DFT results

compound  system  functional  remark  Bader charge of Si (ground state) [e]  Bader charge of Si (with the core hole, counting its charge) [e]
α-cristobalite SiO2(101) with 4.9 F per nm²  surface Si atom (bonded to F and 3 O; 1.4 Å below the surface's top heavy atom; one of 4 alike)  r2SCAN on r2SCAN+rVV10 geometries  -  3.24  3.55
Si(100)-(2×1), with one F on each dimer atom  surface Si atom (bonded to 3 Si, and to C of the adsorbate; 1.5 Å below the adsorbate-free surface's top heavy atom) beside reacted InMe3 (split into C2H6FIn (with F from the slab, with no bond to the surface) and CH3 (on Si)), coverage 0.85 per nm²  r2SCAN on r2SCAN+rVV10 geometries  other products may be lower  0.85  -0.68